Calculated properties

TlInPb<sub>2</sub> [R-3m] by r2SCAN => net moment 0.00 μB/atom
CdH [F-43m] by r2SCAN => net moment 0.00 μB/atom
RbLiO [P21/m] by r2SCAN+rVV10 => net moment 0.00 μB/atom
Sc2BeAl [Fm-3m] by r2SCAN => net moment 0.00 μB/atom
TlGeI<sub>2</sub>Br [Cm] by r2SCAN+rVV10 => net moment 0.00 μB/atom
LiLuSn2Se4 [Cmmm] by r2SCAN+rVV10 => net moment 0.00 μB/atom
ZnGaSiN<sub>3</sub> [Cc] by HSE06 => net moment 0.00 μB/atom
Mg2GePCl5 [P3m1] by r2SCAN+rVV10 => net moment 0.00 μB/atom
MgGa<sub>2</sub>SiN<sub>4</sub> [I-42m] by r2SCAN => net moment 0.00 μB/atom
CdSiP<sub>2</sub> [Pna2<sub>1</sub>] by r2SCAN+rVV10 => net moment 0.00 μB/atom
Rb<sub>2</sub>NaCuS<sub>2</sub> [Ibam] by r2SCAN+rVV10 => net moment 0.00 μB/atom
TlSbS2 [P21] by r2SCAN => net moment 0.00 μB/atom